First-principles data

We ran PBE0-D3(BJ)//ωB97X-D3(BJ) on the electron-induced dipolar dissociation of gaseous Fe(PF3)2 into Fe(PF3)⁺ and PF3⁻ (remark: not checked against measurements) and found that its 0 K thermochemical threshold energy is 7.82 eV. When a Ga atom (bonded to 3 I) of gaseous gallium triiodide (GaI3) (molecule in isolation) is calculated with r²SCAN ΔSCF on r²SCAN+rVV10 geometries (remark: its lab check passed, but lacked some of these elements; its calibration, in a metal, may not carry over), the binding energy Eb of the gallium 2p3/2 level with respect to the vacuum level on a scale anchored to one measured peak is 1125.16 eV. When CHNC(CH3)NC* → CNC(CH3)NC* + H* on Rh(111) is calculated with r²SCAN+rVV10//rev-vdW-DF2 (remark: the same calculation in rev-vdW-DF2 missed its lab check; no saddle, as the path falls straight to the products; the slab's lower magnetic state isn't used), the barrier along the proposed path, relative to the adsorbed reactant is 0.79 eV. We ran r²SCAN+rVV10 with spin–orbit coupling on substitutional P on the Te site in freestanding 2H-WTe2 monolayer (remark: such values missed their lab check) and found that its (+/0) level relative to the valence band maximum is -0.46 eV, its (+/0) level's depth below the conduction band minimum is 1.32 eV, its charge-state transition energy E(+1/0) on the absolute vacuum scale is -5.05 eV, its (0/−) level relative to the valence band maximum is 0.16 eV, its (0/−) level's depth below the conduction band minimum is 0.70 eV and its charge-state transition energy E(0/-1) on the absolute vacuum scale is -4.43 eV. When the reaction Si2H6(g) → SiH3* + SiH3* (dissociative adsorption; the two halves go to facing atoms of two dimer rows) at whichever two nearby dimer atoms give the lowest path (bare Si and bare Si) on bare Si(001)-2×1 in a supercell containing four dimers (1.18 nm² surface cell) is calculated with r²SCAN+rVV10 (remark: this method missed its lab check on barriers; a spin crossing wasn't calculated; a state with two lone dangling bonds may have a lower, spin-polarized form), the activation energy from the adsorbed state is 0.49 eV, the transition state energy with respect to the isolated reactants is -0.14 eV and the ΔE‡_overall, largest rise from any state to a subsequent one is 0.49 eV. We ran transition-state theory on optB88-vdW//r²SCAN+rVV10 on the reaction O-H* + Ru(tmm)(CO)3 → O-Ru(CO)3(tmm·H)* (Ru(tmm)(CO)3 = tricarbonyl(trimethylenemethane)ruthenium) at a full inhibitor layer of bis(dimethylamino)dimethylsilane (bound by SiMe2(NMe2)2 + H* → SiC4H12N* + C2H7N; 1.4 per nm²), less one molecule per cell, on Cu2O(100) surface bearing 5.6 bridging OH groups per nm², representing the native oxide of copper (lateral cell area 1.43 nm², under 10 Pa of gas) (remark: not checked against measurements; with estimated vibrations) and found that its decadic logarithm of the rate coefficient in s⁻¹ for reaction out of the adsorbed state at 250 °C is 5.5. We ran r²SCAN+rVV10 on polar orthorhombic (Pca21) Hf0.5Zr0.5O2 with uncompensated vacancies on 3.12% of the O sites (stress-free, one quasi-random Hf16Zr16O62 cell) and found that its average dynamical charge of Hf, Born (transverse) is 5.29 e, its average dynamical charge of Zr, Born (transverse) is 5.12 e and its average dynamical charge of O, Born (transverse) is -2.69 e. We ran r²SCAN+rVV10 on the reaction SnH3* + H* → SnH2* + H2(g) (elimination from an adsorbed fragment; the group's H leaves with the other site's H) at neighbouring atoms of two dimers in one row (Ge-SnH3 and Ge-H) on otherwise H-passivated Si(001)-2×1 surface (2.36 nm² surface cell) (remark: not checked against measurements; its electronic state is in doubt; the path's product lies well above the lowest) and found that its surface reaction energy excluding product desorption is 1.69 eV and its desorption energy of the gaseous product is 0.03 eV. We ran B2GP-PLYP-D3(BJ)//ωB97X-D3(BJ) on gaseous HfCp(OH) (name: (cyclopentadienyl)(hydroxo)hafnium) (remark: not checked against measurements; spin-contaminated) and found that its EA (vertical) is 0.19 eV, its adiabatic electron affinity (EA_a) is 0.24 eV and its vertical detachment energy of the anion is 0.23 eV. When Ru(EtCp)2 adsorbed on fluorinated α-Al2O3(0001), with 15.3 bridging F per nm² (coverage 0.73 per nm², intact) is calculated with HSE06-D3//r²SCAN+rVV10 (remark: not checked against measurements), the adsorbate binding energy Eb (more negative = stronger binding) is -0.79 eV. We ran optB88-vdW//rev-vdW-DF2 on the surface reaction CH3N_ads → CH2N_ads + H_ads on single-crystal Ru(0001) (remark: the same calculation in rev-vdW-DF2 missed its lab check) and found that its ETS − EIS, with the adsorbed reactant as initial state is 0.79 eV. When hydrogen displaced off-center from the silicon lattice site in NiSi2 (nickel disilicide) (space group Fm-3m) is calculated with LAK + defect scattering theory (remark: not checked against measurements; the real crystal may never be dilute in its defects), the specific residual resistivity (dilute limit) is 12.7 μΩ cm per at.%. When one As-for-Al substitution 2.8 Å deep in RuAl(100) with Al termination is calculated with rev-vdW-DF2, the height of As relative to the top atomic plane of the clean surface is -2.83 angstrom, the displacement Δr of As from its nominal lattice site is 0.01 angstrom, the As–Ru nearest-neighbour distance is 2.53 angstrom, the As–Al nearest-neighbour distance is 2.92 angstrom, the Bader effective charge of As is -0.01 e and the largest shift in a host atom's position is 0.09 angstrom. We ran r²SCAN on a zinc substitutional on tantalum (Zn_Ta) in ferroelectric strontium bismuth tantalate (remark: this charge state isn't settled) and found that its r_min(Zn–O), charge state q = -3 is 1.98 angstrom and its displacement of Zn from the lattice site in charge state -3 is 0.11 angstrom. When CH3CH2I on Mo(110) is calculated with rev-vdW-DF2 (remark: this method missed its lab check on binding energies), the free energy of adsorption with harmonic vibrational contributions at 200 °C and 10 Pa is -0.21 eV, the free energy of adsorption with harmonic vibrational contributions at 300 °C and 10 Pa is 0.04 eV and the free energy of adsorption with harmonic vibrational contributions at 400 °C and 10 Pa is 0.27 eV. We ran optB88-vdW//rev-vdW-DF2 on the reaction Mo(s) + O2(g) → MoO2(s) (remark: not checked against measurements) and found that its electronic reaction energy ΔEr is -6.56 eV, its thermodynamic driving force as ΔG of reaction at 200 °C, each gas at 1 bar is -5.61 eV, its thermodynamic driving force as ΔG of reaction at 300 °C, each gas at 1 bar is -5.42 eV and its thermodynamic driving force as ΔG of reaction at 400 °C, each gas at 1 bar is -5.23 eV. We ran HSE06 on r²SCAN+rVV10 geometries on t-HfO2 (P42/nmc) (cell relaxed to zero stress) (remark: not checked against measurements) and found that its highest occupied electronic level measured from that of the polar Pca2_1 structure, with energies lined up at the anions is -0.17 eV and its anion-aligned conduction band edge, with the polar Pca21 phase's conduction band edge as zero is 0.04 eV. When a full inhibitor layer of p-toluidine (bound by toluidine + OH* → C7H8N* + H2O) on amorphous SiO2 surface with an OH density of 4.1 nm⁻² (surface cell area 1.45 nm², 3.4 molecules nm⁻²) is calculated with ωB97M-V//r²SCAN+rVV10 (remark: r2SCAN+rVV10 missed its lab check on layers' densities and losses; one patch of a glass that a learned potential made; the full layer is unfavourable at 200 °C and 100 Pa; the slab has a lower form; this layer may not form), the average reaction energy per molecule is 0.01 eV and the reaction energy for returning the most weakly bound molecule to the layer is -0.09 eV. We ran RPBE//rev-vdW-DF2 on an adlayer of ScCp on Sc/Si-terminated ScSi(010) (axes c < a < b) (1.6 nm² cell) (remark: not checked against measurements; lies above a mixture of thinner and denser layers in rev-vdW-DF2) and found that its average formation energy per adsorbate with respect to solid Sc, CH4 gas and H2 gas, 1.3 adsorbates/nm² is 5.44 eV and its average formation energy per adsorbate with respect to solid Sc, CH4 gas and H2 gas, 1.9 adsorbates/nm² is 5.34 eV. We ran PBEsol ΔSCF on r²SCAN+rVV10 geometries on a C atom (bonded to 3 H and N; one of 8 alike) of intact adsorbed Zr(NMe2)4 on (2×2) phase of fcc-site O on Ir(111) at 1/4 ML coverage (adsorbed at a surface density of 0.98 × 10¹⁴ per cm²) (remark: not checked against measurements) and found that its C 1s CLS vs. C bonded to 3 H and N in gaseous tetrakis(dimethylamido)zirconium(IV), aligned to the vacuum level by adding the adsorbate-free slab's work function is -0.65 eV. We ran r²SCAN on a Zn atom (neighbours O at 1.95, 1.99, 2.03 and 2.11 Å; nearest metal Zn at 2.89 Å; 2.04 Å from the defect) at an O vacancy (charge +2; the missing O was bonded to 1 In and 4 Zn; nearest metals Zn at 2.0 Å, Zn at 2.0 Å, In at 2.3 Å, Zn at 2.8 Å and Zn at 2.9 Å) in a-InZnO (In:Zn = 1:3) (remark: not checked against measurements; a learned potential made the glass; without the cell's charged background, about 0.2 eV higher per unit of positive charge; with the core hole its sign may differ) and found that its initial-state ΔBE(Zn 1s) vs. the Zn mean in the defect-free film is 0.48 eV and its initial-state Zn 1s core-level shift (CLS) from the same atom's binding energy in the pristine structure is 0.78 eV. When TiO2:Pb,H (rutile, 1 Pb_Ti + 2 H_i in 8 f.u.) (lowest-energy configuration found, relaxed to zero stress, space group Cm, parent rutile axes with a ≤ b) is calculated with DFT-LDA (remark: not checked against measurements; undoped rutile TiO2 comes out much too soft; includes local shifts around the defects), the mean Ti polar displacement along the a axis is 0.020 angstrom, the average polar shift of Ti in the b direction is 0.007 angstrom, the site-averaged Ti polar displacement δc is 0.000 angstrom and the ionic dipole moment per unit volume from formal charges is 5.1 μC/cm2. We ran r²SCAN with half a core hole on an O atom (neighbours Ga at 1.80 Å (which has 4 O), Zn at 2.06 Å (5 O), In at 2.09 Å (6 O)) in amorphous InGaZnO_x (In/Ga/Zn molar ratio 2/2/1) (defect-free, melt-quenched sample 4, broadened by 1 eV, energy scale aligned to the experimental peak of ZnO) (remark: such values missed their lab check; a learned potential made the glass) and found that its X-ray absorption onset E_onset at the O K edge (0.25 Mb criterion) is 531.72 eV, its O K-edge XAS centroid (528–548 eV) is 539.06 eV, its oxygen K-edge absorption peak energy (1st of 3 peaks) is 534.1 eV, its O K-edge NEXAFS peak energy (2nd peak out of 3) is 539.6 eV and its E_peak (O K-edge absorption, peak 3 of 3) is 544.3 eV. We ran r²SCAN + T-matrix and Boltzmann transport on a boron substitutional on gallium (B_Ga) in beta-gallium oxide (space group C2/m) (Ga(tet) site, q = 0, off-center B, N_def = 1e20 cm⁻³, isotropic average) (remark: this method missed its lab check; probably a little high, from the phonon mesh) and found that its loss of lattice thermal conductivity (LTC) at room temperature is 14 % and its 1/κ_defective − 1/κ_pristine at room temperature is 8.7 m K/kW. When SiFI adsorbed on the (131) surface of C54-phase TiSi2 with mixed Si/Ti termination (lattice parameters a < b < c) is calculated with optB88-vdW//rev-vdW-DF2 (remark: the same calculation in rev-vdW-DF2 missed its lab check; some starts fell apart, so it may be short-lived), the formation energy referenced to gas-phase HF, SiH4, HI and H2 is -3.77 eV. We ran r²SCAN on the (31-43) twin boundary of hexagonal close-packed Zr (remark: not checked against measurements) and found that its bulk work of separation W_sep for the same planes as the GB is 3.62 J/m². We ran r²SCAN+rVV10 on a neutral In atom on Si's site in clean Si(001)-2×1, strained by −1.5% in its plane (2.29 nm² cell) (remark: this method missed its lab check; includes a rearrangement of the surface; may include the trapping of the dopant's carrier) and found that its layer-9-to-layer-4 segregation energy, beneath-dimer-row position, negative values favour segregation is -0.57 eV. When one Ar atom in Al2SiO5 (amorphous) (at the bottleneck of one simulation cell, within a ring of 3 Al, 3 Si and 6 O, centered 1.62 Å from the nearest atom of the unperturbed glass, shortest contact Ar···O 2.43 Å) is calculated with rev-vdW-DF2 on r²SCAN+rVV10 geometries (remark: not checked against measurements; a learned potential made the glass; bonds of the glass change), the activation energy of permeability (peak of the lowest-barrier path across the glass, gas-phase reference) is 3.11 eV and the migration energy Em (deepest site to the peak of the lowest-barrier path across the glass) is 3.26 eV. We ran scalar-relativistic PBE0 on a two-atom system of uncharged C and Y in free space (energies in the center-of-mass system, collision at zero impact parameter, lowest state found) (remark: not checked against measurements) and found that its apsis of the collision at 1000 eV is 0.3952 angstrom and its apsis of the collision at 3000 eV is 0.2485 angstrom. We ran r²SCAN on an H atom (neighbours Zn at 1.85 Å (which has 4 O), In at 2.07 Å (5 O), In at 2.24 Å (5 O); nearest O at 2.85 and 2.85 Å) at an O vacancy holding two H (charge +2; as one H on metal and a hydroxyl; the missing O was bonded to 2 In and 2 Zn; nearest metals Zn at 1.9 Å, In at 2.2 Å, In at 2.2 Å, Zn at 2.6 Å and Zn at 3.5 Å) in amorphous In-Ga-Zn oxide (In:Ga:Zn = 2:1:1) (remark: such values missed their lab check, which had only other elements; a learned potential made the glass) and found that its C_Q(²H) is 0.028 MHz and its asymmetry parameter of the nuclear quadrupole interaction is 0.80. We ran RPBE-D3//r²SCAN+rVV10 on Cl2 on a free-standing graphene monolayer (undissociated, 0.77 molecules/nm²) (remark: not checked against measurements) and found that its adsorbate binding energy Eb (more negative = stronger binding) is -0.20 eV. When the product complex of the gas-phase ligand exchange Pt(MeCp)(CH3)3 + AlI3 → Pt(MeCp)(CH3)2I + Al(CH3)I2 (S = 0) is calculated with ωB97X-D3(BJ), the d(Al–C) for the bond formed by the reaction is 1.94 angstrom and the Mayer bond order of the Al–C bond formed in the reaction is 1.15.